| formula | symmetry | theory | formation energy [eV per atom] |
|---|---|---|---|
| Mn-Pt-Ni compound MnPtNi2 | P4/mmm | SevenNet-0 (machine-learned potential) | -0.17 |